Computed values

diffusion of the Si vacancy along the coincidence interface of tetragonal WSi2(110) with Ti-terminated TiN(111), matched at 4:9 surface cells, rotated by 0.2°, TiN strained by 1.2% and 0.4% | PBEsol (remark: the same calculation in r2SCAN missed its lab check; an idealized interface) | migration barrier in the easiest direction minus the bulk's, plus the segregation energy: 0.47 eV